DFT results

| Formula | Symmetry | Case | Functional | Remark | Result | observed |
|---|---|---|---|---|---|---|
| L12 Au3Ag | Pm-3m | - | DFT (PBEsol) | - | DOS within ~0.2 eV of EF 0.266 states/eV per atom; mean Fermi velocity ⟨vF⟩ 10.05 10⁵ m/s | - |
| BiVN2F2 | #65 | - | DFT (LDA) | doubtful: it includes the strain energy of another functional's geometry | E_form -1.12 eV per atom | - |
| RuNiSi4 (101) | #123 | slab thickness = 9.6 Å | DFT (PBE) | - | mean nearest-neighbour (NN) spacing 2.352 Å; slab thickness d between the centres of the outermost atoms 7.768 Å; shortest interatomic distance 2.301 Å | - |
| ordered Sn0.25Si0.75C (11-20) | #156 | slab thickness = 6.4 Å | DFT (LDA) | - | electron affinity 4.68 eV | - |
| 1T-HfSe2 | #164 | neutral interstitial H atom, simulation box of 27 atoms | PBE+D3(BJ) | - | calculated maximum bandgap in the neighbourhood of the Fermi energy 0.223 eV; calculated electronic gap between occupied and empty levels 0.000 eV | HfSe2 (P-3m1): band gap 1.13 eV (n-type) |
| zincblende SiC (110) | - | 9.2 Å film with H-terminated surfaces | DFT (PBEsol) | - | ionization energy 5.09 eV | - |
| CuPt-ordered Ga0.5Al0.5As | - | neutral As monovacancy (next to 1 Al and 3 Ga), 28-atom supercell, referenced to the pure elements | DFT (PBEsol) | - | formation energy 3.44 eV | - |
| alpha-cristobalite SiO2 (001) | #92 | slab thickness = 8.9 Å | DFT (PBE) | - | electron affinity 4.58 eV | SiO2 (amorphous): electron affinity 0.9 eV (300 K, approximate) |
| zircon-type HfSiO4 (110) | - | slab thickness = 7.0 Å | DFT (r2SCAN) | - | electron affinity 3.49 eV | - |
| CaCdGeP2 | #186 | - | PW91 | doubtful: so small a gap may close between the k-points | calculated VBM–CBM gap 0.04 eV | - |
| MgGeBr6 | - | substitutional Sn on the Ge site in a sheet, 1 of 4 replaced | DFT (PBE) | - | electron affinity 5.58 eV | - |
| SrCd | Pm-3m | (110) surface, 8.4 Å film | SevenNet-0 (machine-learned potential) | - | surface formation energy 0.27 J/m² | - |